Relaxed structures from a DFT study of CN adsorbed on Al-terminated NiAl(100)

They can include metastable forms and reference structures, such as a clean host or a free molecule. Learned potentials proposed many of the starting structures, and made any amorphous part.

A slab (Al48CNNi36), relaxed in rev-vdW-DF2 with the first 48 atoms held:
86
Lattice="10.3862 0 0 -3.9947 9.5872 0 0 0 25" pbc="T T F"
Al 1.997 0.4 6
Al 5.992 1.198 6
Al -0.399 1.997 6
Al 3.595 2.796 6
Al 7.59 3.595 6
Al 1.198 4.394 6
Al 5.193 5.193 6
Al -1.198 5.992 6
Al 2.796 6.791 6
Al 6.791 7.59 6
Al 0.399 8.389 6
Al 4.394 9.188 6
Ni 0 0 7.44
Ni 3.995 0.799 7.44
Ni 7.989 1.598 7.44
Ni 1.598 2.397 7.44
Ni 5.593 3.196 7.44
Ni -0.799 3.995 7.44
Ni 3.196 4.794 7.44
Ni 7.19 5.593 7.44
Ni 0.799 6.392 7.44
Ni 4.794 7.19 7.44
Ni -1.598 7.989 7.44
Ni 2.397 8.788 7.44
Al 1.997 0.4 8.881
Al 5.992 1.198 8.881
Al -0.399 1.997 8.881
Al 3.595 2.796 8.881
Al 7.59 3.595 8.881
Al 1.198 4.394 8.881
Al 5.193 5.193 8.881
Al -1.198 5.992 8.881
Al 2.796 6.791 8.881
Al 6.791 7.59 8.881
Al 0.399 8.389 8.881
Al 4.394 9.188 8.881
Ni 0 0 10.321
Ni 3.995 0.799 10.321
Ni 7.989 1.598 10.321
Ni 1.598 2.397 10.321
Ni 5.593 3.196 10.321
Ni -0.799 3.995 10.321
Ni 3.196 4.794 10.321
Ni 7.19 5.593 10.321
Ni 0.799 6.392 10.321
Ni 4.794 7.19 10.321
Ni -1.598 7.989 10.321
Ni 2.397 8.788 10.321
Al 1.989 0.374 11.768
Al 5.989 1.227 11.76
Al -0.392 1.987 11.763
Al 3.615 2.814 11.768
Al 7.584 3.591 11.793
Al 1.211 4.391 11.763
Al 5.209 5.189 11.792
Al -1.196 5.999 11.793
Al 2.788 6.795 11.753
Al 6.801 7.576 11.792
Al 0.372 8.381 11.76
Al 4.388 9.194 11.753
Ni 3.986 0.805 13.2
Ni 1.645 2.365 13.205
Ni -0.784 3.985 13.167
Ni 4.765 7.209 13.171
Ni 2.34 8.827 13.17
Ni 10.343 0.011 13.278
Ni 8.003 1.552 13.251
Ni 5.615 3.238 13.328
Ni 3.17 4.829 13.279
Ni 7.273 5.537 13.305
Ni 0.846 6.396 13.251
Ni -1.628 7.952 13.329
Al 2.013 0.398 14.614
Al 5.959 1.189 14.611
Al -0.355 2.017 14.605
Al 3.602 2.783 14.614
Al 1.197 4.345 14.605
Al 2.792 6.867 14.623
Al 0.396 8.423 14.611
Al 4.322 9.162 14.623
Al 7.662 3.417 14.731
Al 5.077 5.216 14.66
Al -1.007 5.994 14.731
Al 6.725 7.689 14.66
C 7.693 5.258 15.487
N 6.565 6.01 15.56

A slab (Al48CNNi36), relaxed in rev-vdW-DF2 with the first 48 atoms held:
86
Lattice="10.3862 0 0 -3.9947 9.5872 0 0 0 25" pbc="T T F"
Al 1.997 0.4 6
Al 5.992 1.198 6
Al -0.399 1.997 6
Al 3.595 2.796 6
Al 7.59 3.595 6
Al 1.198 4.394 6
Al 5.193 5.193 6
Al -1.198 5.992 6
Al 2.796 6.791 6
Al 6.791 7.59 6
Al 0.399 8.389 6
Al 4.394 9.188 6
Ni 0 0 7.44
Ni 3.995 0.799 7.44
Ni 7.989 1.598 7.44
Ni 1.598 2.397 7.44
Ni 5.593 3.196 7.44
Ni -0.799 3.995 7.44
Ni 3.196 4.794 7.44
Ni 7.19 5.593 7.44
Ni 0.799 6.392 7.44
Ni 4.794 7.19 7.44
Ni -1.598 7.989 7.44
Ni 2.397 8.788 7.44
Al 1.997 0.4 8.881
Al 5.992 1.198 8.881
Al -0.399 1.997 8.881
Al 3.595 2.796 8.881
Al 7.59 3.595 8.881
Al 1.198 4.394 8.881
Al 5.193 5.193 8.881
Al -1.198 5.992 8.881
Al 2.796 6.791 8.881
Al 6.791 7.59 8.881
Al 0.399 8.389 8.881
Al 4.394 9.188 8.881
Ni 0 0 10.321
Ni 3.995 0.799 10.321
Ni 7.989 1.598 10.321
Ni 1.598 2.397 10.321
Ni 5.593 3.196 10.321
Ni -0.799 3.995 10.321
Ni 3.196 4.794 10.321
Ni 7.19 5.593 10.321
Ni 0.799 6.392 10.321
Ni 4.794 7.19 10.321
Ni -1.598 7.989 10.321
Ni 2.397 8.788 10.321
Al 6.006 1.185 11.746
Al 3.577 2.804 11.746
Al 7.599 3.582 11.746
Al 5.178 5.197 11.746
Al 1.986 0.402 11.793
Al -0.4 1.983 11.778
Al 1.186 4.417 11.778
Al -1.194 6.01 11.793
Al 2.783 6.785 11.778
Al 6.806 7.601 11.794
Al 0.406 8.379 11.793
Al 4.42 9.185 11.778
Ni 5.582 3.181 13.136
Ni 4.008 0.82 13.151
Ni 7.976 1.595 13.248
Ni 1.577 2.457 13.242
Ni 3.199 4.781 13.248
Ni 7.161 5.549 13.168
Ni 2.461 8.792 13.242
Ni -0.815 3.959 13.252
Ni 0.764 6.417 13.343
Ni 4.767 7.162 13.252
Ni -1.544 8.071 13.303
Ni -3.958 9.565 13.343
Al 5.965 1.237 14.593
Al -0.432 2.005 14.635
Al 3.641 2.786 14.593
Al 7.523 3.583 14.609
Al 1.208 4.405 14.637
Al 5.208 5.126 14.609
Al 2.816 6.764 14.635
Al 4.401 9.201 14.637
Al 2.001 0.595 14.725
Al -1.228 5.868 14.651
Al 6.689 7.514 14.652
Al 0.578 8.467 14.724
C -1.266 8.488 15.477
N -2.015 7.362 15.553

A slab (Al48CNNi36), relaxed in rev-vdW-DF2 with the first 48 atoms held:
86
Lattice="10.3862 0 0 -3.9947 9.5872 0 0 0 25" pbc="T T F"
Al 1.997 0.4 6
Al 5.992 1.198 6
Al -0.399 1.997 6
Al 3.595 2.796 6
Al 7.59 3.595 6
Al 1.198 4.394 6
Al 5.193 5.193 6
Al -1.198 5.992 6
Al 2.796 6.791 6
Al 6.791 7.59 6
Al 0.399 8.389 6
Al 4.394 9.188 6
Ni 0 0 7.44
Ni 3.995 0.799 7.44
Ni 7.989 1.598 7.44
Ni 1.598 2.397 7.44
Ni 5.593 3.196 7.44
Ni -0.799 3.995 7.44
Ni 3.196 4.794 7.44
Ni 7.19 5.593 7.44
Ni 0.799 6.392 7.44
Ni 4.794 7.19 7.44
Ni -1.598 7.989 7.44
Ni 2.397 8.788 7.44
Al 1.997 0.4 8.881
Al 5.992 1.198 8.881
Al -0.399 1.997 8.881
Al 3.595 2.796 8.881
Al 7.59 3.595 8.881
Al 1.198 4.394 8.881
Al 5.193 5.193 8.881
Al -1.198 5.992 8.881
Al 2.796 6.791 8.881
Al 6.791 7.59 8.881
Al 0.399 8.389 8.881
Al 4.394 9.188 8.881
Ni 0 0 10.321
Ni 3.995 0.799 10.321
Ni 7.989 1.598 10.321
Ni 1.598 2.397 10.321
Ni 5.593 3.196 10.321
Ni -0.799 3.995 10.321
Ni 3.196 4.794 10.321
Ni 7.19 5.593 10.321
Ni 0.799 6.392 10.321
Ni 4.794 7.19 10.321
Ni -1.598 7.989 10.321
Ni 2.397 8.788 10.321
Al 1.97 0.392 11.765
Al 5.987 1.198 11.773
Al -0.409 1.984 11.775
Al 3.589 2.831 11.769
Al 7.594 3.566 11.766
Al 1.211 4.413 11.781
Al 5.196 5.189 11.775
Al -1.163 6 11.77
Al 2.787 6.777 11.766
Al 6.793 7.585 11.772
Al 0.396 8.389 11.776
Al 4.399 9.195 11.762
Ni 3.927 0.848 13.177
Ni 1.575 2.407 13.221
Ni -0.779 3.979 13.221
Ni 7.263 5.55 13.176
Ni 4.747 7.213 13.227
Ni 2.437 8.752 13.228
Ni 7.968 1.564 13.313
Ni 5.596 3.188 13.274
Ni 3.218 4.841 13.348
Ni -1.606 7.991 13.273
Ni 6.369 9.555 13.311
Ni 0.835 6.429 13.351
Al 1.981 0.412 14.614
Al 5.925 1.165 14.592
Al -0.395 2.005 14.627
Al 3.579 2.806 14.614
Al 7.608 3.585 14.613
Al 1.186 4.373 14.623
Al 5.274 5.215 14.587
Al -1.183 5.981 14.616
Al 6.787 7.516 14.592
Al 0.39 8.471 14.587
Al 2.793 6.782 14.714
Al 4.411 9.211 14.667
C 3.744 8.207 16.298
N 3.119 7.269 16.683

A slab (Al48CNNi36), relaxed in rev-vdW-DF2 with the first 48 atoms held:
86
Lattice="10.3862 0 0 -3.9947 9.5872 0 0 0 25" pbc="T T F"
Al 1.997 0.4 6
Al 5.992 1.198 6
Al -0.399 1.997 6
Al 3.595 2.796 6
Al 7.59 3.595 6
Al 1.198 4.394 6
Al 5.193 5.193 6
Al -1.198 5.992 6
Al 2.796 6.791 6
Al 6.791 7.59 6
Al 0.399 8.389 6
Al 4.394 9.188 6
Ni 0 0 7.44
Ni 3.995 0.799 7.44
Ni 7.989 1.598 7.44
Ni 1.598 2.397 7.44
Ni 5.593 3.196 7.44
Ni -0.799 3.995 7.44
Ni 3.196 4.794 7.44
Ni 7.19 5.593 7.44
Ni 0.799 6.392 7.44
Ni 4.794 7.19 7.44
Ni -1.598 7.989 7.44
Ni 2.397 8.788 7.44
Al 1.997 0.4 8.881
Al 5.992 1.198 8.881
Al -0.399 1.997 8.881
Al 3.595 2.796 8.881
Al 7.59 3.595 8.881
Al 1.198 4.394 8.881
Al 5.193 5.193 8.881
Al -1.198 5.992 8.881
Al 2.796 6.791 8.881
Al 6.791 7.59 8.881
Al 0.399 8.389 8.881
Al 4.394 9.188 8.881
Ni 0 0 10.321
Ni 3.995 0.799 10.321
Ni 7.989 1.598 10.321
Ni 1.598 2.397 10.321
Ni 5.593 3.196 10.321
Ni -0.799 3.995 10.321
Ni 3.196 4.794 10.321
Ni 7.19 5.593 10.321
Ni 0.799 6.392 10.321
Ni 4.794 7.19 10.321
Ni -1.598 7.989 10.321
Ni 2.397 8.788 10.321
Al 2.012 0.407 11.777
Al 5.992 1.198 11.778
Al -0.414 1.99 11.777
Al 3.592 2.798 11.781
Al 7.585 3.587 11.771
Al 1.203 4.391 11.764
Al 5.192 5.176 11.777
Al -1.198 5.992 11.755
Al 2.797 6.808 11.777
Al 6.787 7.593 11.764
Al 0.405 8.397 11.771
Al 4.397 9.185 11.781
Ni -0.795 4.007 13.227
Ni 7.2 5.601 13.227
Ni 0.789 6.383 13.227
Ni -1.602 7.977 13.227
Ni 4.04 0.81 13.31
Ni 7.945 1.587 13.31
Ni 1.559 2.4 13.264
Ni 5.6 3.15 13.31
Ni 3.178 4.828 13.264
Ni 4.811 7.156 13.264
Ni 2.39 8.834 13.311
Ni -3.956 9.584 13.264
Al 2.029 0.4 14.614
Al -0.431 1.997 14.615
Al 3.554 2.824 14.592
Al 7.613 3.63 14.594
Al 1.182 4.405 14.618
Al 5.205 5.164 14.615
Al -1.198 5.992 14.615
Al 2.784 6.82 14.614
Al 6.808 7.579 14.617
Al 0.376 8.354 14.594
Al 4.436 9.16 14.592
Al 5.992 1.199 14.75
C 5.989 1.198 16.71
N 5.986 1.197 17.879
